{"formula": "β-lithium gallate", "xc": "r²SCAN", "maximum longitudinal piezoelectric modulus e [C/m²]": 1.03, "maximum d_33 over all directions [pC/N]": 9.2, "maximum shear piezoelectric coefficient d [pC/N]": 12.2, "magnitude of d_h [pC/N]": 1.0, "maximum g_33 over all directions [mV m/N]": 120, "square of the maximum thickness-mode electromechanical coupling factor [%]": 9.4}